Calculated properties

With optB88-vdW//rev-vdW-DF2, we obtain for the reaction RuO4* → RuO3* + O* on Al-terminated RuAl(100) precovered with 6.5 CH3 per nm² (1.07 nm² cell) (remark: the same calculation in rev-vdW-DF2 missed its lab check on clean surfaces' barriers; the barrier may be too high, as the path starts above the reactants' lowest state; the saddle has no imaginary mode on a rigid slab; the layer rearranges into a higher form than its reference, and a lower one may exist) an energy of the transition state relative to the gas-phase reactant of -5.43 eV and an energy of the transition state less that on the clean surface, both relative to the gas of 2.15 eV.
With B2GP-PLYP-D3(BJ)//ωB97X-D3(BJ), we obtain for the gas-phase dissociative electron attachment e⁻ + Mg(vinyl)Cl → MgCl + C2H3⁻ (remark: not checked against measurements) a thermochemical threshold energy at 0 K of 2.40 eV.
With HSE06 hybrid DFT, we obtain for the F-Au pair (F_i–Au_Si) in diamond cubic Si in Fd-3m (charge 0, spin 1, about Cs symmetry, nucleus: Si with 4 Si at 2.35 to 2.37 Å, 3.83 Å from the atom with the most spin, mean of 2 alike) (remark: the ground state is unsure; the isotropic part lacks core polarization) an isotropic ²⁹Si hyperfine coupling a of -10.7 MHz and an axial ²⁹Si hyperfine coupling b (A∥ = a + 2b) of -0.29 MHz.
Calculations on an H atom (neighbours Zn at 1.59 Å (which has 3 O), Zn at 1.74 Å (4 O); nearest O at 2.42 and 2.57 Å) at interstitial H (charge -1; as H on metal; nearest metals Zn at 1.6 Å, Zn at 1.7 Å, Ga at 2.5 Å, Ga at 2.8 Å and In at 3.5 Å) in amorphous InGaZnO4 (a-InGaZnO4) with r2SCAN meta-GGA (remark: such values missed their lab check, which had only other elements; a learned potential made the glass; usually not the lowest form at this charge; includes a lasting rearrangement of the glass) yield a quadrupole coupling C_Q of ²H of 0.071 MHz and a field-gradient asymmetry η of 0.33.